{"formula": "La3Sn", "sg": "Pm-3m, cubic", "xc": "r²SCAN", "modulus of rigidity (G) [GPa]": 24, "tensile modulus [GPa]": 61}
{"formula": "Sr2La2O5", "sg": "Cmce", "xc": "GGA-PBEsol", "modulus of rigidity (G) [GPa]": 48, "tensile modulus [GPa]": 125}
{"formula": "SrPdCu", "sg": "Imma, orthorhombic", "xc": "r²SCAN", "modulus of rigidity (G) [GPa]": 28, "tensile modulus [GPa]": 75}
{"formula": "PaSc3", "sg": "P-6m2, hexagonal", "xc": "r²SCAN", "modulus of rigidity (G) [GPa]": 40, "tensile modulus [GPa]": 99}
{"formula": "gadolinium ferroborate", "sg": "P3121, trigonal", "xc": "r2SCAN+U", "modulus of rigidity (G) [GPa]": 65, "tensile modulus [GPa]": 173}
{"formula": "ScPd2Sn2", "sg": "Pmmn, orthorhombic", "xc": "r2SCAN+rVV10", "modulus of rigidity (G) [GPa]": 32, "tensile modulus [GPa]": 88}
{"formula": "KNi2In9", "sg": "P6/mmm, hexagonal", "xc": "r2SCAN+rVV10", "modulus of rigidity (G) [GPa]": 26, "tensile modulus [GPa]": 67}
{"formula": "K2Fe2O(BO3)2", "sg": "P321, trigonal", "xc": "r2SCAN+U", "modulus of rigidity (G) [GPa]": 18, "tensile modulus [GPa]": 49}
{"formula": "Ca5Sb3", "sg": "P63/mcm, hexagonal", "xc": "r2SCAN+rVV10", "modulus of rigidity (G) [GPa]": 29, "tensile modulus [GPa]": 70}
{"formula": "Pd3Cu", "sg": "I4/mmm, tetragonal", "xc": "r²SCAN", "modulus of rigidity (G) [GPa]": 51, "tensile modulus [GPa]": 140}
{"formula": "Bi8In3Nb4MoO28", "sg": "P1, triclinic", "xc": "r²SCAN", "modulus of rigidity (G) [GPa]": 52, "tensile modulus [GPa]": 131}
{"formula": "N2S4O2", "sg": "P-1, triclinic", "xc": "r2SCAN+rVV10", "modulus of rigidity (G) [GPa]": 7, "tensile modulus [GPa]": 18}
{"formula": "Hg8Cd23OsTe32", "sg": "P222, orthorhombic", "xc": "r2SCAN+rVV10", "modulus of rigidity (G) [GPa]": 13, "tensile modulus [GPa]": 34}
{"formula": "Ba4Pd3", "sg": "I-43d", "xc": "r²SCAN", "modulus of rigidity (G) [GPa]": 11, "tensile modulus [GPa]": 30}
{"formula": "ScZr2Ga2", "sg": "P4/mbm, tetragonal", "xc": "r²SCAN", "modulus of rigidity (G) [GPa]": 68, "tensile modulus [GPa]": 168}
{"formula": "Td-niobium iridium tetratelluride", "sg": "Pmn21, orthorhombic", "xc": "r2SCAN+rVV10", "modulus of rigidity (G) [GPa]": 20, "tensile modulus [GPa]": 52}
{"formula": "LiAg7", "sg": "P4/mmm, tetragonal", "xc": "r²SCAN", "modulus of rigidity (G) [GPa]": 27, "tensile modulus [GPa]": 73}
{"formula": "Cs2HgSnTe4", "sg": "I-42m, tetragonal", "xc": "r2SCAN+rVV10", "modulus of rigidity (G) [GPa]": 10, "tensile modulus [GPa]": 26}
{"formula": "Gd2Ni3Si", "sg": "R-3m", "xc": "r2SCAN+rVV10", "modulus of rigidity (G) [GPa]": 55, "tensile modulus [GPa]": 144}
{"formula": "Lu24Cu7FeO48", "sg": "P-1, triclinic", "xc": "r2SCAN+U", "modulus of rigidity (G) [GPa]": 76, "tensile modulus [GPa]": 197}
{"formula": "BaAgBi", "sg": "P63/mmc, hexagonal", "xc": "r2SCAN+rVV10", "modulus of rigidity (G) [GPa]": 26, "tensile modulus [GPa]": 65}
{"formula": "Cu3Ag4", "sg": "I4/mmm, tetragonal", "xc": "r²SCAN", "modulus of rigidity (G) [GPa]": 33, "tensile modulus [GPa]": 91}
{"formula": "BaNi2Sn2", "sg": "C2/m, monoclinic", "xc": "r2SCAN+rVV10", "modulus of rigidity (G) [GPa]": 26, "tensile modulus [GPa]": 67}
{"formula": "ZrRh", "sg": "Cmcm", "xc": "r²SCAN", "modulus of rigidity (G) [GPa]": 56, "tensile modulus [GPa]": 152}
{"formula": "PtTa11N12", "sg": "R32, rhombohedral", "xc": "r²SCAN", "modulus of rigidity (G) [GPa]": 195, "tensile modulus [GPa]": 491}
{"formula": "Zr3AlC2", "sg": "P-3m1, trigonal", "xc": "r2SCAN+rVV10", "modulus of rigidity (G) [GPa]": 106, "tensile modulus [GPa]": 257}
{"formula": "ZrAuIn", "sg": "F-43m, cubic", "xc": "r²SCAN", "modulus of rigidity (G) [GPa]": 56, "tensile modulus [GPa]": 145}
{"formula": "Ba4CaZr5O15", "sg": "P4/mmm", "xc": "r²SCAN", "modulus of rigidity (G) [GPa]": 92, "tensile modulus [GPa]": 232}
{"formula": "Li2BaGeTe4", "sg": "I-42m", "xc": "r²SCAN", "modulus of rigidity (G) [GPa]": 14, "tensile modulus [GPa]": 36}
{"formula": "Sc2NpO6", "sg": "P42/mnm", "xc": "r²SCAN", "modulus of rigidity (G) [GPa]": 73, "tensile modulus [GPa]": 192}
{"formula": "In16Ge15OsTe48", "sg": "P31m, trigonal", "xc": "r2SCAN+rVV10", "modulus of rigidity (G) [GPa]": 15, "tensile modulus [GPa]": 38}
{"formula": "Zr2Si3", "sg": "Fmmm, orthorhombic", "xc": "r²SCAN", "modulus of rigidity (G) [GPa]": 99, "tensile modulus [GPa]": 238}